{"formula": "Y6Ag5Sb", "sg": "Immm, #71", "xc": "DFT (r2SCAN)", "R at λ = 450 nm [%]": 38, "R at λ = 550 nm [%]": 42, "R at λ = 633 nm [%]": 50, "R at λ = 650 nm [%]": 51}
{"formula": "ScZrCr4", "sg": "I-4m2", "xc": "DFT (r2SCAN)", "R at λ = 450 nm [%]": 49, "R at λ = 550 nm [%]": 51, "R at λ = 633 nm [%]": 53, "R at λ = 650 nm [%]": 53}
{"formula": "NiRh3Ga2", "sg": "P4/mmm, #123", "xc": "DFT (r2SCAN)", "R at λ = 450 nm [%]": 58, "R at λ = 550 nm [%]": 59, "R at λ = 633 nm [%]": 62, "R at λ = 650 nm [%]": 62}
{"formula": "Pd6Ge2As", "sg": "P-62m, #189", "xc": "DFT (r2SCAN)", "R at λ = 450 nm [%]": 52, "R at λ = 550 nm [%]": 60, "R at λ = 633 nm [%]": 60, "R at λ = 650 nm [%]": 59}
{"formula": "BaSrB12", "sg": "Fm-3m, #225", "xc": "DFT (r2SCAN)", "R at λ = 450 nm [%]": 31, "R at λ = 550 nm [%]": 32, "R at λ = 633 nm [%]": 31, "R at λ = 650 nm [%]": 30}
{"formula": "Mg4AuIn2", "sg": "I4/mmm, #139", "xc": "DFT (r2SCAN)", "R at λ = 450 nm [%]": 74, "R at λ = 550 nm [%]": 77, "R at λ = 633 nm [%]": 81, "R at λ = 650 nm [%]": 81}
{"formula": "Nb4Zn5", "sg": "I4/mmm, #139", "xc": "DFT (r2SCAN)", "R at λ = 450 nm [%]": 50, "R at λ = 550 nm [%]": 51, "R at λ = 633 nm [%]": 50, "R at λ = 650 nm [%]": 51}
{"formula": "Nb6CrRh", "sg": "I4/mmm, #139", "xc": "DFT (r2SCAN)", "R at λ = 450 nm [%]": 59, "R at λ = 550 nm [%]": 61, "R at λ = 633 nm [%]": 67, "R at λ = 650 nm [%]": 68}
{"formula": "Ba2HfVS6", "sg": "Fm-3m", "xc": "DFT (r2SCAN)", "R at λ = 450 nm [%]": 31, "R at λ = 550 nm [%]": 29, "R at λ = 633 nm [%]": 27, "R at λ = 650 nm [%]": 27}
{"formula": "Hf4Se", "sg": "I-42d, #122", "xc": "DFT (r2SCAN)", "R at λ = 450 nm [%]": 50, "R at λ = 550 nm [%]": 53, "R at λ = 633 nm [%]": 55, "R at λ = 650 nm [%]": 54}
{"formula": "HfZr", "sg": "P-6m2, #187", "xc": "DFT (r2SCAN)", "R at λ = 450 nm [%]": 58, "R at λ = 550 nm [%]": 63, "R at λ = 633 nm [%]": 59, "R at λ = 650 nm [%]": 58}
{"formula": "Ca2Pt4AuSi3", "sg": "P-4m2, #115", "xc": "DFT (r2SCAN)", "R at λ = 450 nm [%]": 45, "R at λ = 550 nm [%]": 58, "R at λ = 633 nm [%]": 62, "R at λ = 650 nm [%]": 62}
{"formula": "V2Co3Ni3", "sg": "Pmmm, #47", "xc": "DFT (r2SCAN)", "R at λ = 450 nm [%]": 68, "R at λ = 550 nm [%]": 66, "R at λ = 633 nm [%]": 69, "R at λ = 650 nm [%]": 69}
{"formula": "Ti3Ni2Si4", "sg": "C2/m, #12", "xc": "DFT (r2SCAN)", "R at λ = 450 nm [%]": 45, "R at λ = 550 nm [%]": 47, "R at λ = 633 nm [%]": 50, "R at λ = 650 nm [%]": 50}
{"formula": "ZrNiGe2", "sg": "P4/nmm, #129", "xc": "DFT (r2SCAN)", "R at λ = 450 nm [%]": 49, "R at λ = 550 nm [%]": 53, "R at λ = 633 nm [%]": 52, "R at λ = 650 nm [%]": 53}
{"formula": "Mg3Pd2Ga3", "sg": "Cmcm, #63", "xc": "DFT (r2SCAN)", "R at λ = 450 nm [%]": 58, "R at λ = 550 nm [%]": 70, "R at λ = 633 nm [%]": 75, "R at λ = 650 nm [%]": 77}
{"formula": "LiSrSnN", "sg": "I4mm, #107", "xc": "DFT (r2SCAN)", "R at λ = 450 nm [%]": 37, "R at λ = 550 nm [%]": 26, "R at λ = 633 nm [%]": 43, "R at λ = 650 nm [%]": 46}
{"formula": "Hf5Sn3", "sg": "P6_3/mcm, #193", "xc": "DFT (r2SCAN)", "R at λ = 450 nm [%]": 49, "R at λ = 550 nm [%]": 54, "R at λ = 633 nm [%]": 54, "R at λ = 650 nm [%]": 52}
{"formula": "CaLaMg14", "sg": "P-6m2, #187", "xc": "DFT (r2SCAN)", "R at λ = 450 nm [%]": 82, "R at λ = 550 nm [%]": 83, "R at λ = 633 nm [%]": 84, "R at λ = 650 nm [%]": 84}
{"formula": "Sc2Rh5B2As", "sg": "P4/mbm", "xc": "DFT (r2SCAN)", "R at λ = 450 nm [%]": 48, "R at λ = 550 nm [%]": 51, "R at λ = 633 nm [%]": 51, "R at λ = 650 nm [%]": 51}
{"formula": "VWMo6", "sg": "P4/mmm", "xc": "DFT (r2SCAN)", "R at λ = 450 nm [%]": 58, "R at λ = 550 nm [%]": 58, "R at λ = 633 nm [%]": 61, "R at λ = 650 nm [%]": 62}
{"formula": "Ca4MgAl2", "sg": "R-3m, #166", "xc": "DFT (r2SCAN)", "R at λ = 450 nm [%]": 56, "R at λ = 550 nm [%]": 46, "R at λ = 633 nm [%]": 42, "R at λ = 650 nm [%]": 43}
{"formula": "Sr2Ni4GeP3", "sg": "P4mm", "xc": "DFT (r2SCAN)", "R at λ = 450 nm [%]": 33, "R at λ = 550 nm [%]": 45, "R at λ = 633 nm [%]": 55, "R at λ = 650 nm [%]": 57}
{"formula": "SmNi4Sn2", "sg": "I4/mcm, #140", "xc": "DFT (r2SCAN)", "R at λ = 450 nm [%]": 43, "R at λ = 550 nm [%]": 45, "R at λ = 633 nm [%]": 51, "R at λ = 650 nm [%]": 52}
{"formula": "CaY2Au6", "sg": "P6/mmm, #191", "xc": "DFT (r2SCAN)", "R at λ = 450 nm [%]": 40, "R at λ = 550 nm [%]": 58, "R at λ = 633 nm [%]": 60, "R at λ = 650 nm [%]": 60}
{"formula": "La2GaSi2", "sg": "Immm, #71", "xc": "DFT (r2SCAN)", "R at λ = 450 nm [%]": 52, "R at λ = 550 nm [%]": 53, "R at λ = 633 nm [%]": 57, "R at λ = 650 nm [%]": 57}
{"formula": "LaCu2", "sg": "I4_1/amd, #141", "xc": "DFT (r2SCAN)", "R at λ = 450 nm [%]": 44, "R at λ = 550 nm [%]": 62, "R at λ = 633 nm [%]": 71, "R at λ = 650 nm [%]": 71}
{"formula": "Sr2Sn3Ge", "sg": "Pmm2", "xc": "DFT (r2SCAN)", "R at λ = 450 nm [%]": 48, "R at λ = 550 nm [%]": 46, "R at λ = 633 nm [%]": 40, "R at λ = 650 nm [%]": 40}
{"formula": "BaZn2GaAl", "sg": "I4mm, #107", "xc": "DFT (r2SCAN)", "R at λ = 450 nm [%]": 52, "R at λ = 550 nm [%]": 54, "R at λ = 633 nm [%]": 52, "R at λ = 650 nm [%]": 50}
{"formula": "SrGa2Al2", "sg": "I4/mmm, #139", "xc": "DFT (r2SCAN)", "R at λ = 450 nm [%]": 59, "R at λ = 550 nm [%]": 60, "R at λ = 633 nm [%]": 53, "R at λ = 650 nm [%]": 51}
{"formula": "VNiRhPt", "sg": "I-4m2, #119", "xc": "DFT (r2SCAN)", "R at λ = 450 nm [%]": 73, "R at λ = 550 nm [%]": 71, "R at λ = 633 nm [%]": 66, "R at λ = 650 nm [%]": 66}
{"formula": "HoAu2", "sg": "I4/mmm, #139", "xc": "DFT (r2SCAN)", "R at λ = 450 nm [%]": 39, "R at λ = 550 nm [%]": 59, "R at λ = 633 nm [%]": 55, "R at λ = 650 nm [%]": 55}